- the gas-phase silylation Co(Me-amd)2 + Si2H6 → Co(Me-amd)(SiH3) + SiH3N(C(CH3)(NCH3))(CH3), Me-amd: N,N'-dimethylacetamidinate: ωB97X-D3(BJ) length of the reacting Co–N bond in the first reactant 2.03 Å, Mayer bond order of the first reactant's reacting cobalt–nitrogen bond 1.08, Hirshfeld charge of Co in the first reactant 0.37 e, Si–Si distance of the second reactant's reacting bond 2.33 Å, Mayer bond order of the reacting Si–Si bond in the second reactant 0.95, net atomic charge of the reacting Si in reactant 2 by Hirshfeld partitioning 0.2 e